DFT results

formula  case  functional  greatest force pulling the Cl back [eV/Å]  rise of the Cl at the greatest force [Å]  angle of its flight from the normal (as the Cl comes clear) [degrees]  kinetic energy of its lateral motion (as the Cl comes clear) [eV]  kinetic energy of the slab (as the Cl comes clear) [eV]  largest displacement in the slab (as the Cl comes clear) [Å]
Cl-modified Al(111) (10.9 Cl nm⁻² added to the bare surface)  recoil ejection of Cl from the surface, kick along the outward normal to the Cl atom, which has 1 Cl-Al bond to the surface and is outermost, 0.83 nm² cell at 0 K, one trajectory after a recoil of 6.867 eV  r2SCAN molecular dynamics  3.06  0.61  13  0.06  0.79  0.63
initially clean GaAs(110) with 1.5 Cl atoms added per nm²  recoil ejection of Cl from the surface, kick along the outward normal to the Cl atom, which has 1 Cl-Ga bond to the surface and is outermost, 1.35 nm² cell at 0 K, one trajectory after a recoil of 4.538 eV  r2SCAN molecular dynamics  2.02  0.77  25  0.13  0.10  0.42